Calculated properties

* BaGa₂Mg₂N₄ in Cm: DFT (r2SCAN) (remark: signs depend on the cell's orientation) piezoelectric polarisation per unit strain, e11 -0.08 C/m2, piezoelectric polarisation per unit strain, e12 0.31 C/m2, piezoelectric polarisation per unit strain, e13 -0.05 C/m2, piezoelectric polarisation per unit strain, e15 0.07 C/m2, piezoelectric polarisation per unit strain, e24 -0.14 C/m2, piezoelectric polarisation per unit strain, e26 0.24 C/m2
* Cd₂HgSe₃ in Cc: r2SCAN+rVV10 and r2SCAN (remark: signs depend on the cell's orientation) piezoelectric polarisation per unit strain, e31 0.15 C/m2, piezoelectric polarisation per unit strain, e32 0.16 C/m2, piezoelectric polarisation per unit strain, e33 -0.31 C/m2, piezoelectric polarisation per unit strain, e35 0.00 C/m2